Calculated properties

orthorhombic NiGe(010) slab, 5.1 Å film | PBE | vacuum work function: 4.44 eV
D019 Mg3Sn(0001) slab, 10.3 Å film | LDA | vacuum work function: 3.81 eV
Nb2W5 (space group C2/m), (001) surface, 10.5 Å film | PBEsol | vacuum work function: 3.96 eV
zirconium platinum germanide (ZrPtGe) (space group F-43m, No. 216), (110) surface, 6.5 Å film | PBEsol | vacuum work function: 4.12 eV
hcp Pb(10-10) slab (space group P6_3/mmc, No. 194), 9.0 Å film | LDA | vacuum work function: 3.82 eV; vs measured: Pb (Fm-3m): work function 4 eV (approximate value)
ScRu, (110) film, about 9 Å thick, with Nb for the outermost Sc | PBE | vacuum work function: 4.54 eV
tungsten nitride (WN) (space group P6_3mc, No. 186), (10-10) surface, 5.1 Å film | PBE | vacuum work function: 4.91 eV; vs measured: WN (phase not stated): work function 5 eV (capacitor top electrode material)
NbMo2 intermetallic (space group Fmmm, No. 69), (010) surface, 11.3 Å film | PBE | vacuum work function: 4.48 eV
Si2CGe(11-20) slab (space group P3m1, No. 156), 5.1 Å film | PBEsol | vacuum work function: 4.99 eV
orthorhombic PtSi(001) slab (space group Pnma, No. 62), 11.9 Å film | PBE | vacuum work function: 4.72 eV; vs measured: PtSi (Pnma): work function 4.97 eV
Fe2SiP(010) slab (space group Pmc2_1, No. 26), 17.7 Å film | PBE (remark: doubtful) | vacuum work function: 3.90 eV
CuZr2 (space group C2/m), (110) surface, 6.0 Å film | PBEsol | vacuum work function: 3.46 eV
MoRu3 (space group P63/mmc), (0001) surface, 8.6 Å film | PBEsol | vacuum work function: 4.82 eV
tantalum selenide (Ta2Se) (space group P4/nmm, No. 129), (100) surface, 5.0 Å film | PBE | vacuum work function: 3.84 eV
NbMnGe4 (space group C2/m), (100) surface, 12.6 Å film | PBE | vacuum work function: 4.48 eV
HfZrCN (space group R3m), (11-20) surface, 8.1 Å film | PBEsol | vacuum work function: 3.25 eV